Simulation summary

Pt (Fm-3m, No. 225), foreign Fe atom on the (111) crystal face, Fe adsorbed at a threefold hcp site on the terrace, one every 8.3 Å along the step direction, unreconstructed (332) vicinal with 12.8 Å wide terraces and close-packed type-B steps (triangular microfacets) by LDA on rescaled PBEsol geometries → magnetic moment of Fe 3.2 μB
NbB2 (P6/mmm, No. 191), vacancy-mediated migration of Fe, occupying the Nb lattice site, associated with a missing Nb atom by RPBE on r²SCAN geometries → magnetic moment of Fe (at the transition state) 1.14 μB
W2C (P-31m), Fe migration by the vacancy mechanism, on W's site, paired with a vacancy of W by RPBE on r²SCAN geometries → magnetic moment of Fe (in the lowest state) 1.86 μB
NiAl (Pm-3m), Fe on Ni's site at the antiphase boundary on (112), with a shift of 1/2[11-1] by r²SCAN → magnetic moment of Fe (on the site nearest the fault plane) 2.28 μB, magnetic moment of Fe (far from the fault) 1.44 μB
Ti3SiC2 (P63/mmc), Fe on Ti's site, the lowest of the inequivalent sites by optB86b-vdW on r²SCAN geometries → magnetic moment of Fe 1.52 μB